PET-OMat-S (machine-learned potential) predicts that TlFeB2O6 [R-3] (remark: not the ground state) has a bulk modulus B0 of 136 GPa.
AM05 predicts that Cs2BiF6 [P-3m1] (remark: doubtful: the average over energy may be far from the value at the Fermi level itself, and can even change the other way) has a density of states within about 0.4 eV of the Fermi energy of 0.306 states/eV per atom.
r2SCAN predicts that Mg2BeS3 [Cc] (+4.5% shear strain between [010] and [001]) has a computed energy band gap of 3.8 eV.
PBEsol predicts that Ta2CrIr [P4/mmm] (remark: without LO-TO splitting) has a highest phonon wavenumber at q = 0 (without LO–TO splitting) of 272 cm⁻¹.
LAK gives PtAu [Pm-3m] a density of states within about 0.2 eV of the Fermi energy of 0.828 states/eV per atom and a ⟨vF⟩ of 4.394 10⁵ m/s.
HSE12 predicts that CdBe3S4 [R3m] (at 0.5 GPa) has a computed energy band gap of 3.2 eV.
PBEsol gives Ti2PtPdCu2Al2 [P-4m2] an elastic stiffness constant C33 of 187.4 GPa, an elastic stiffness constant C44 of 97.19 GPa, a Voigt-Reuss-Hill Poisson ratio ν_VRH of 0.377, a polycrystalline P-wave velocity of 5.206 km/s, a polycrystalline transverse sound velocity of 2.314 km/s and an elastic Debye temperature θD of 322.0 K.
PBEsol gives B2NP [P3m1] (+1.5% biaxial strain in the (11-20) plane) a volume of 9 A^3/atom.